DFT results

DD-PBE0 on HSE06 geometries run on diamond cubic elemental silicon (#227), Ir_Si, charge 0, spin 1/2, about C3v symmetry, nucleus: Si with 4 Si at 2.35 to 2.36 Å, 6.01 Å from the atom with the most spin, mean of 3 alike finished: spin density integrated over the atom's Voronoi cell = 0.018 electrons
DD-PBE0 on HSE06 geometries run on 4H-carborundum (#186), V_Si–V_C pair, 4H polytype, charge +1, spin 3/2, on the hexagonal site of C and the hexagonal site of Si, about C3v symmetry, nucleus: Si with 3 C at 1.86 to 1.87 Å, 3.27 Å from the atom with the most spin, mean of 3 alike (remark: a state with opposed spins is lower; not HSE06's ground state) finished: spin density integrated over the atom's Voronoi cell = 0.013 electrons